First-principles data

Within r2SCAN with HSE06 band edges, interstitial arsenic (As_i) in As2 O6 Sr1 in P-31m is found to have a (0/−) CTL above the VBM of 4.81 eV and a (0/−) CTL below the CBM of 0.79 eV.

A hydrogen vacancy (V_H) in H2 O2 P1 Rb1 in Pnma was studied in HSE06 hybrid DFT (remark: From another starting structure this defect rearranged the whole cell, so a lower form exists, its energies are upper limits, and its levels may be wrong), where its (+/0) CTL above the VBM equals 2.34 eV, its (+/0) CTL below the CBM equals 4.45 eV, its (0/−) CTL above the VBM equals 4.35 eV and its (0/−) CTL below the CBM equals 2.44 eV.

Within HSE06 hybrid DFT, Ti on Ta's site in NaTa3O8 in Ibam (site 8j at 0.24 0.26 0) is found to have a (+/−) CTL above the VBM of 1.21 eV and a (+/−) CTL below the CBM of 3.02 eV.

Carbon incorporated on the oxygen sublattice (C_O) in Mg1 O6 P2 in C2/c (on the 8f position with (x, y, z) = (0.08, 0.11, 0.15)) was studied in DD-RSH-CAM, where its (2+/+) CTL above the VBM equals 3.16 eV, its (2+/+) CTL below the CBM equals 7.53 eV, its (+/0) CTL above the VBM equals 4.09 eV, its (+/0) CTL below the CBM equals 6.60 eV, its (0/−) CTL above the VBM equals 6.19 eV and its (0/−) CTL below the CBM equals 4.50 eV.

Within DD-RSH-CAM, interstitial sulfur (S_i) in S2 Zr1 in P6_3mc is found to have a (2+/0) CTL above the VBM of 0.72 eV, a (2+/0) CTL below the CBM of 1.26 eV, a (0/2−) CTL above the VBM of 1.86 eV and a (0/2−) CTL below the CBM of 0.12 eV.

A zinc antisite on the copper site (Zn_Cu) in stannite-type Cu2ZnSnS4 was studied in HSE06 hybrid DFT, where its (+/0) CTL above the VBM equals 1.14 eV and its (+/0) CTL below the CBM equals 0.02 eV.

A praseodymium vacancy (V_Pr) in Na1 O8 Pr1 Se2 in P-1 was studied in HSE06 hybrid DFT (remark: 4f levels left out), where its (0/−) CTL above the VBM equals 1.37 eV, its (0/−) CTL below the CBM equals 4.41 eV, its (−/3−) CTL above the VBM equals 2.16 eV and its (−/3−) CTL below the CBM equals 3.62 eV.

Within r2SCAN meta-GGA, the beryllium-carbon pair (Be_B–C_B) in h-BN is found to have a (0/−) CTL above the VBM of 4.25 eV.

C on Si's site next to interstitial Li in alpha-quartz SiO2 in P3221 was studied in HSE06 hybrid DFT (remark: C_Si–Li_i can rearrange into a lower defect), where its (+/0) CTL above the VBM equals 5.72 eV, its (+/0) CTL below the CBM equals 2.07 eV, its (0/−) CTL above the VBM equals 5.87 eV and its (0/−) CTL below the CBM equals 1.91 eV.

Within HSE06 hybrid DFT, a copper vacancy (V_Cu) in Cu1 K1 S3 Zr1 in Cmcm is found to have a (0/−) CTL above the VBM of 0.01 eV and a (0/−) CTL below the CBM of 1.48 eV.

Carbon incorporated on the phosphorus sublattice (C_P) in Al1 P3 Si1 in Pnma (Wyckoff 8d, x = 0.11, y = 0.06, z = 0.61) was studied in r2SCAN with HSE06 band edges, where its (0/−) CTL above the VBM equals 0.02 eV and its (0/−) CTL below the CBM equals 0.85 eV.

Chlorine incorporated on the oxygen sublattice (Cl_O) in Al1 La3 O6 in Cmc2_1 (Wyckoff position 4a (0, 0.45, 0.69)) was studied in HSE06 hybrid DFT (remark: further charges may be stable), where its (+/−) CTL above the VBM equals 4.98 eV and its (+/−) CTL below the CBM equals 0.82 eV.

A nitrogen antisite on the aluminum site (N_Al) in Al1 N1 in Fm-3m was studied in r2SCAN with HSE06 band edges, where its (2−/3−) CTL above the VBM equals 3.02 eV, its (2−/3−) CTL below the CBM equals 3.04 eV, its (3−/4−) CTL above the VBM equals 4.26 eV and its (3−/4−) CTL below the CBM equals 1.80 eV.

Within HSE06 hybrid DFT, nitrogen incorporated on the oxygen sublattice (N_O) in Ga1 In1 O4 Zn1 in P2/m (ordered alloy structure) is found to have a (0/−) CTL above the VBM of 2.12 eV and a (0/−) CTL below the CBM of 0.86 eV.

Silicon incorporated on the phosphorus sublattice (Si_P) in P3 Sr1 in C2/m (4i site at (0.42, 0, 0.13)) was studied in HSE06 hybrid DFT, where its (0/−) CTL above the VBM equals 0.04 eV and its (0/−) CTL below the CBM equals 0.93 eV.

Fluorine incorporated on the sulfur sublattice (F_S) in 10H-ZnS (Wyckoff position 2b at (1/3, 2/3, 0.18)) was studied in r2SCAN with HSE06 band edges (remark: further charges may be stable), where its (+/−) CTL above the VBM equals 2.59 eV and its (+/−) CTL below the CBM equals 0.79 eV.